First-principles data

formula & space group & method & energy of formation [eV/atom] \\
\hline
Hf$_5$Zr & No. 187 & DFT (PBEsol) & 0.00 \\
Hf$_2$Sn$_2$PtSe$_{10}$ & No. 156 & rev-vdW-DF2 & -0.74 \\